Computed values

According to r2SCAN meta-GGA, the (0001) surface of Ca4Ag2Ga (space group R-3m) (8.3 Å film) has a surface energy of 0.5 J/m2.

According to HSE06 hybrid DFT, a neutral N vacancy (3-fold site) in HPN2 (space group P212121) (32-atom cell, from the pure elements) has a formation energy of 3.2 eV.